Simulation summary

r²SCAN (VASP, relaxed) gives the boron impurity occupying silicon site 1 in plane 4, surrounded by 4 Si, at an amorphous Ti0.50Si0.50 contact on silicon (sample 9) a dopant segregation energy referenced to the bulk of -0.984 eV, an electron SBH shift of 0.530 eV and a V_doped − V_undoped of -12.5 Å3.
PET-MAD (a learned potential) predicts that Tl diffusion via the O-Sc-O path around site 3 in SiO2/Si(110) interface model C (Sc on a Si⁴⁺ site, Si-O-Si bond angles of 123° and 161°) has a ΔE of the hop of 1.19 eV and an activation barrier Ea for the diffusion jump of 3.33 eV.
the mean of r²SCAN and BEEF-vdW predicts that O2 on Mo(110) precovered with 3/4 ML O (remark: may be unconverged) has a work function of the surface before the arrival of O2 of 6.04 eV.
BEEF-vdW (VASP) gives O_ads on (111)-oriented Rh an oxygen adsorption energy (θ = 1/4 ML) of -1.69 eV, an incremental adsorption energy of O from 1/4 to 1/2 ML coverage of -1.26 eV, a work function shift at 1/4 ML coverage of 0.75 eV and a frequency of the oxygen vibration normal to the surface at 1/4 ML coverage of 454 cm-1.
r²SCAN (VASP, four layers) predicts that O_ads on (111)-oriented Ir has an oxygen adsorption energy (θ = 1/4 ML) of -1.69 eV, an incremental adsorption energy of O from 1/4 to 1/2 ML coverage of -1.41 eV, a differential O adsorption energy from 1/2 to 1 ML of -0.406 eV, a work function shift at 1/4 ML coverage of 0.21 eV and a frequency of the oxygen vibration normal to the surface at 1/4 ML coverage of 501 cm-1.
PET-MAD (a learned potential, grain ang: 18, relaxed ang: 13) predicts that a (10-11) grain boundary in ruthenium with oxygen occupying interstitial position 2 has a GB segregation energy E_seg per defect of -1.39 eV, a grain boundary energy per unit area of -1.30 J/m² and a volume expansion per unit boundary area of 0.615 Å.
PET-MAD (a learned potential) gives the S–C co-doped Σ13(510) boundary of molybdenum (S in interstice 1, C in interstice 2) a GB segregation energy E_seg per defect of -2.27 eV, a grain boundary energy per unit area of -1.18 J/m² and a volume expansion per unit boundary area of 0.678 Å.
r²SCAN (CP2K, on a learned potential's structure, spin orbit: False) gives Ge hopping along Si¹⁺-Si¹⁺-O at a Si(110)/SiO2 interface, model D (entry 20: Si-Si 2.33 Å, Si-O-Si 130°) at +3.0% strain a ΔE of the hop of -0.038 eV and an activation barrier Ea for the diffusion jump of 0.221 eV.
r²SCAN (VASP, unrelaxed) predicts that Se for Ge in the film (site 17, with 5 Ti, 1 Ge and 3 Si as neighbours) at a contact of amorphous Ti0.50(Si,Ge)0.50 on Si0.5Ge0.5, wide sample 3 has a dopant segregation energy referenced to the bulk of -2.32 eV and an electron SBH shift of -0.00612 eV.
OrbMol (a learned potential, on PBE0 structures) gives the reaction in which SiH(CH3) inserts into the bond between H3Si and SH a BE of the complex of 47.42 kJ/mol, an energy of the insertion transition state relative to the free reactants of -29.18 kJ/mol and an E(products) − E(reactants) of -221.65 kJ/mol.
a tunnelling model on HSE06 + SOC gives the boron impurity occupying silicon site 2 in plane 2, surrounded by 4 Si, at an amorphous Hf0.50Si0.50 contact on silicon (sample 1) a log₁₀(ρc in Ω·cm²) of -8.96.
a tunnelling model on r²SCAN (VASP, relaxed) gives As for Ge in the film (site 8, with 6 Ti and 1 Ge as neighbours) at a contact of amorphous Ti0.50(Si,Ge)0.50 on Si0.5Ge0.5, sample 9 a log₁₀(ρc in Ω·cm²) of -9.13.
the mean of r²SCAN and BEEF-vdW gives oxygen on a monolayer of Pt on Os on Ir(111) at +5.5% strain an oxygen adsorption energy (θ = 1/4 ML) of -0.948 eV, an incremental adsorption energy of O from 1/4 to 1/2 ML coverage of -0.621 eV, a differential O adsorption energy from 1/2 to 1 ML of 0.448 eV, a frequency of the oxygen vibration normal to the surface at 1/4 ML coverage of 381 cm-1 and a surface–subsurface layer swap energy with adsorbed O of -0.059 eV per atom.
LDA (CP2K, on a learned potential's structure, mesh ang: 40, transmission mesh ang: 160) predicts that Ir Σ3(111) with substitutional Cl at one expanded GB site in a cell of 2 times the boundary area has a specific resistance of 0.7085 fΩ m².
LDA (SIESTA, on a learned potential's structure, basis: double-ζ polarised) gives the Cu Σ9(221) GB with interstitial O at site 1 a specific resistance of 0.8102 fΩ m².
r²SCAN predicts that the Σ5(210) grain boundary of Cu doped interstitially with C at site 2 has a GB segregation energy E_seg per defect of -0.928 eV, a grain boundary energy per unit area of -0.0338 J/m², a volume expansion per unit boundary area of 0.698 Å and a specific resistance of 0.975 fΩ m².